Calculated properties

NaGa3 (space group I-4m2, no. 119)
functional: r²SCAN
computed E_gap: 0.07 eV

K3NbSe4 (space group I-43m, no. 217)
functional: HSE
average volume per atom: 33.1 Å^3/atom

Zr2VRe3 (space group R-3m, no. 166), wavelength: 633, thickness: 10
functional: r²SCAN
minimum plasma frequency over polarization directions: 4.32 eV
633 nm reflectivity: 62 %
quasi-static Q_LSPR (−ε1/ε2) at 633 nm: 0.00
L*: 83
redness (a*): -1
CIE 1976 colour parameter b*: 1

TaNbSe (space group P4/nmm)
functional: optB86b-vdW
computed E_gap: 0.00 eV

Mg2GeO4 (space group Fd-3m)
functional: a calculation of effective masses (r²SCAN on HSE06's structure, without spin-orbit coupling)
hole effective mass in the lightest direction: 2.55 m0
hole effective mass in the heaviest direction: 2.55 m0
separation ΔE between the top valence band and the next lower band at the hole band edge: 0.00 eV
minimum energy separation to the next conduction band for states near the CBM: 1.47 eV
smallest separation ΔE_min to the next band for near-edge hole states: 0.00 eV

Lu2SiCl2 (space group R-3m, no. 166)
functional: r²SCAN+rVV10
density: 6.11 g cm⁻³
decomposition energy (negative if stable): 28 meV atom⁻¹
cohesive energy: 5.08 eV/atom

silicon ditelluride (SiTe2) (space group I-42d, no. 122)
functional: r²SCAN+rVV10
average electron effective mass: 0.50 m0

MgBeAs (space group P4/nmm, no. 129)
functional: r²SCAN
computed E_gap: 0.00 eV